## GdCo₃B₂ (#191), C(B) center, 1/12 substitution
DFT (LDA) results
substitutional energy: 0.90 eV

## NaLiCl2 (P4/mmm)
DFT-PBEsol results
remark: doubtful
highest Γ-point phonon frequency of the simulation cell: 248.8 cm-1